Computed values

## gas-phase dissociative ionization e⁻ + Rh(Me-amd)(C2H4) → Rh(C2H4) + Me-amd⁺ (rearranged) + 2 e⁻, Me-amd: N,N'-dimethylacetamidinato
B2GP-PLYP-D3(BJ)//ωB97X-D3(BJ) results
remark: not checked against measurements
thermochemical threshold at 0 K: 11.45 eV